When substitutional Tc on the Zn site in wurtzite zinc monoxide (#186) (charge +2, spin 1/2, about Cs symmetry, nucleus: Zn with 4 O at 1.97 to 2.02 Å, 3.42 Å from the atom with the most spin) is calculated with r2SCAN on HSE06 geometries (remark: the ground state is unsure; the isotropic part lacks core polarization), the a_iso(⁶⁷Zn) is 9.89 MHz and the axial component (A∥ − A_iso)/2 of the ⁶⁷Zn hyperfine tensor is 0.57 MHz.